| Compound | Symmetry | Case | Theory | Work function [eV] |
|---|---|---|---|---|
| tetragonal LaNi2B2C (1 1 2) | I4/mmm, no. 139 | nonmagnetic calculation | DFT (r2SCAN) | 3.4 |
| NiAs-type RhBi (10-10) | - | - | DFT (r2SCAN) | 4.4 |